At the vdW-DF3-opt2 level, AlAs3Ga2 in C2 shows a hole effective mass (harmonic mean over directions) of 0.111 mₑ. According to DFT-r2SCAN, the Mo5Nb6Rh(001) surface in Immm (13.5 Å film) has a mean nearest-neighbour (NN) spacing of 2.728 Å, a slab thickness between the outermost nuclei of 11.24 Å and a min. internuclear distance of 2.687 Å. At the PET-OMat-S (machine-learned potential) level, Hf2Zr2VN5 in C2/m shows a lowest zone-center optical phonon frequency (negative if imaginary) of -40.49 cm⁻¹. At the DFT-PBEsol level, the AuCaSnY(110) surface in F-43m (7.8 Å film) shows a WF of 3.49 eV.